Calculations on the gas-phase oxidative addition Rh(EtCp)(CO) + PH3 → RhH(EtCp)(PH2)(CO) with ωB97X-D3(BJ) yield a Hirshfeld charge on the Rh in the product of 0.27 e. Calculations on the gas-phase oxidative addition Rh(C2H4)(acac) + N2H4 → Rh(C2H4)(acac)(NH2)2 (acac: acetylacetonate) with ωB97X-D3(BJ) yield a Hirshfeld charge on the Rh in the product of 0.52 e.